HISS + one-dimensional multiphonon theory with HSE06 coupling gives interstitial Ti in monoclinic HfO2 (P21/c) (net spin 0 μB at charge 0 and 1 μB at charge -1) (remark: the spin is unsure; a lower electronic state was found; the carrier changes its orbital on the way; from an extrapolated curve; such values missed their lab check badly, and real capture can be far faster) an electron trapping cross-section at room temperature, direct multiphonon mechanism, trap charge 0 before capture of 2.7e-15 cm².
HISS + one-dimensional multiphonon theory with HSE06 coupling gives an Os-for-Si substitution (OsSi) in β-silicon nitride (net spin 0 μB at charge -2 and 1 μB at charge -3) (remark: one charge is never the lowest (negative U); the spin is unsure; from an extrapolated curve; the repulsion is overstated; depends on where the coupling is taken; such values missed their lab check badly, and real capture can be far faster) an electron trapping cross-section at room temperature, direct multiphonon mechanism, trap charge -2 before capture of 6.5e-23 cm².